Computed values

- SbCl5 (P21/c), at 2 GPa: r2SCAN+D3(BJ) (remark: without LO-TO splitting) highest optical phonon frequency at Γ 398 cm⁻¹
- O7 Sc2 Ti2 (#227), at 4 GPa: DFT-HSE06 calculated electronic band gap 4.04 eV
- Au1 Cu1 In2 Ni2 (#65): DFT (LDA) density of electronic states g(E) within roughly 0.2 eV on either side of the Fermi level 0.596 states/eV per atom
- As3 Be2 N1 Si2 (#5): DFT-r2SCAN absorption edge at α = 10 μm⁻¹ 2.548 eV, reflectivity at 589 nm 32.37 %, index of refraction n for 589 nm light 3.638, extinction coefficient κ (λ = 589 nm) 0.091, index of refraction n for 193 nm light 1.936, extinction coefficient κ (λ = 193 nm) 2.691
- Au2 La1 Mg1 Zn2 (#12): DFT-r2SCAN a-axis length 7.769 Å, lattice constant b 4.486 Å, c-axis length 7.052 Å, calculated density 9.295 g/cc, average nearest-neighbor distance 2.764 Å, lattice parameter β (conventional cell) 90.07 °
- Sn1 Te4 Ti1 (#10): rev-vdW-DF2 E_f -0.38 eV per atom
- Nb2V3N5 (P-6m2): PET-OMat-S (machine-learned potential) E_f -1.13 eV per atom
- Ag2F3 (R-3c), started as R-3c: DFT-PBEsol density of electronic states g(E) within roughly 0.2 eV on either side of the Fermi level 0.467 states/eV per atom
- C4 Hf5 N1 (#71): MACE-MPA-0 (machine-learned potential) modulus of rigidity (Hill average) 209.5 GPa, E_VRH 508.0 GPa, Poisson's ratio (Voigt–Reuss–Hill average) 0.212, aggregate compressional wave velocity VP 6.681 km s⁻¹, aggregate shear-wave velocity VS 4.037 km s⁻¹, ΘD (elastic) 575.1 K
- Ca2 Mg1 O6 Rh1 (#148), on the lattice of Sr2MgRhO6: DFT-r2SCAN net magnetic moment μ 0.30 Bohr magnetons per atom
- Au1 Cu1 In1 Zr1 (#216), on the lattice of ZrRhCuIn: DFT-r2SCAN average nearest-neighbor distance 2.795 Å, mean distance between the gold site and the 8 closest atoms 2.795 Å
- Cu3 La1 Sb2 (#164): OFR2 calculated electronic band gap 0.00 eV
- WPt2Co (Cmcm), at 6 GPa: AM05 calculated electronic band gap 0.00 eV
- Al3 Au2 Ga1 Mn2 Rh4 Ti4 (#42), -3% uniaxial strain along [010]: PET-OMAD-S (machine-learned potential) E(ε) − E(0) 7.801 meV/atom, uniaxial stress σ (positive in tension) -5.615 GPa
- As1 Cd2 Cs4 Mg2 Sb3 (#42), at 2 GPa: DFT-HSE06 calculated electronic band gap 0.87 eV
- HfVSi (P-62m): DFT (LDA) (remark: doubtful: it includes the strain energy of another functional's geometry) E_f -0.64 eV per atom